RPBE//rev-vdW-DF2 gives the reaction Ru(MeCp)2* → Ru(cyclo[C(CH2)CHCHCHCH])(MeCp)* + H* on Ru(0001) (remark: this method puts whole depositions too far uphill) a surface reaction energy ΔE, each adsorbate in its own cell of -0.96 eV.
optB88-vdW//r2SCAN+rVV10 gives the reaction HfCl4 → HfCl3* + Cl* at a full inhibitor layer of butylphosphonic acid (bound by BuPO3H2 → PC4H10O3* + H*; 3.8 per nm²), less one molecule per cell, on clean (001) surface of C54-type TiSi2 (1.57 nm² supercell) (remark: not checked against measurements; other bonds change too; the slab has a lower form) a ΔEr for forming the adsorbed products from the non-interacting reactants of -1.61 eV.
PBE0-D3(BJ) on r2SCAN+rVV10 geometries predicts that the reaction Y-O + H2O → Y-OH + H-O of one molecule with one Y-O bond in amorphous Y2O3 network (at one 2.27 Å bond picked for a low product and as typical, with the attacked Y bonded to 7 O, and the leaving O to 4 Y at angles of 93°, 123° and 133° to the bond) (remark: the same calculation in r2SCAN+rVV10 missed its lab check on reaction energies; a learned potential made the glass; other bonds change too; the search is unsure in glasses with a metal; the attacked bond doesn't fully break) has a product-state energy with the free molecule plus empty glass as the zero of energy (negative = more stable) of -1.47 eV.
HSE06-D3(BJ)//r2SCAN+rVV10 gives the reaction O-H* + O-SiH3* → (O)2SiH2* + H2 (later ligand exchange; following O-H* + SiH3(NiPr2) → O-SiH3* + HNiPr2; the grafted Si is bonded to one O of the surface) on hydroxylated α-Al2O3(0001), with 15.3 bridging OH per nm² (1.37 nm² cell) (remark: not checked against measurements) an overall reaction energy, products separated of -0.23 eV, a surface reaction energy excluding product desorption of -0.33 eV and a desorption energy of the gaseous product of 0.10 eV.
ωB97M-V//r2SCAN+rVV10 predicts that the reaction O-H* + ZrCp(NMe2)3 → O-Zr(NMe2)3* + CpH (ZrCp(NMe2)3 = (cyclopentadienyl)tris(dimethylamido)zirconium) on a-SiO2 with an OH site density of 4.1 sites/nm² (1.45 nm² supercell) (remark: not checked against measurements; includes a surface proton's move; one patch of a glass that a learned potential made; the slab has a lower form) has a ΔEr for forming the adsorbed products from the non-interacting reactants of -1.19 eV, an overall energy change of reaction from isolated reactants to isolated products of -0.72 eV and a desorption energy of the gaseous by-product of 0.47 eV.
r2SCAN+rVV10//rev-vdW-DF2 predicts that dissociation of adsorbed CH3CHCH into CH2CHCH* and H* on Al-terminated θ-CuAl2(001) (remark: not checked against measurements) has a surface reaction energy ΔE, each adsorbate in its own cell of 0.55 eV.
optB88-vdW//rev-vdW-DF2 predicts that the reaction acac* + HCOOH* → Hacac* + HCOO* on Mo(321) (Hacac: acetylacetone (enol), acac: acetylacetonate) (remark: not checked against measurements) has a surface reaction energy ΔE, each adsorbate in its own cell of -0.26 eV.
rev-vdW-DF2//r2SCAN+rVV10 predicts that the reaction Hf(NMe2)4 → Hf(NMe2)3* + NMe2* (opening one of the surface's Si-N bonds; Hf(NMe2)4 = tetrakis(dimethylamido)hafnium) on amorphous Si3N4 bearing 4.3 fluorine atoms and 4.3 NH groups per square nanometer (1.16 nm² supercell) (remark: not checked against measurements; its edge-sharing tetrahedra may be unusually reactive; one patch of a glass that a learned potential made; the slab has a lower form) has a ΔEr for forming the adsorbed products from the non-interacting reactants of -1.23 eV.
rev-vdW-DF2//r2SCAN+rVV10 gives the reaction MoCl5 → MoCl4* + Cl* at a full inhibitor layer of diethyl sulfide (bound by Et2S → C2H5S* + C2H5*; 2.7 per nm²) on clean W(110) (1.48 nm² supercell) (remark: not checked against measurements; the inhibitors move aside, over an unknown barrier) a ΔEr for forming the adsorbed products from the non-interacting reactants of -2.84 eV.
RPBE//rev-vdW-DF2 gives the reaction C2H6* → 2 CH3* on Al/Sc-terminated Al3Sc(111) (remark: not checked against measurements) a surface reaction energy ΔE, each adsorbate in its own cell of 0.49 eV.
optB88-vdW//rev-vdW-DF2 gives the reaction Me-amd* + CH3OH* → HMe-amd* + CH3O* on Rh(111) (HMe-amd: N,N'-dimethylacetamidine, Me-amd: N,N'-dimethylacetamidinate) (remark: not checked against measurements) a surface reaction energy ΔE, each adsorbate in its own cell of -0.08 eV.
optB88-vdW//rev-vdW-DF2 predicts that CHCHCCCHCHC(a) → CCHCHC(a) + CHCHC(a) on the iridium (211) surface (remark: not checked against measurements) has a surface reaction energy ΔE, each adsorbate in its own cell of -0.64 eV.
r2SCAN+rVV10 gives the reaction MoO2Br2 → MoO2Br* + Br* at a full inhibitor layer of acetylacetone (enol) (bound by Hacac → C5H7O2* + ½ H2; 3.4 per nm²), less one molecule per cell, on bare (100) face of TiN (1.78 nm² supercell) (remark: not checked against measurements) a ΔEr for forming the adsorbed products from the non-interacting reactants of -4.69 eV.
r2SCAN+rVV10//rev-vdW-DF2 gives SiFI3(ads) → SiFI2(ads) + I(ads) on NiSi(111) with mixed Ni/Si termination (remark: not checked against measurements) a surface reaction energy ΔE, each adsorbate in its own cell of -1.94 eV.
rev-vdW-DF2//r2SCAN+rVV10 gives the reaction O-H* + Hf(MeCp)2Me2 → O-Hf(MeCp)Me2* + MeCpH (Hf(MeCp)2Me2 = dimethylbis(methylcyclopentadienyl)hafnium) at a full inhibitor layer of acetic acid (bound by AcOH + OH* → C2H3O2* + H2O; 6.7 per nm²), less one molecule per cell, on a-HfO2 with an OH site density of 6.7 sites/nm² (1.19 nm² supercell) (remark: not checked against measurements; a surface atom is drawn up, over an unknown barrier; one patch of a glass that a learned potential made) a ΔEr for forming the adsorbed products from the non-interacting reactants of 0.19 eV and an overall energy change of reaction from isolated reactants to isolated products of 0.30 eV.
rev-vdW-DF2 gives the reaction CH3CH(CH3)NC(CH3)NC(CH3)CH3* → CH3CH(CH3)NC(CH3)NC(CH2)CH3* + H* on Cu(111) (remark: not checked against measurements) a surface reaction energy ΔE, each adsorbate in its own cell of -0.16 eV.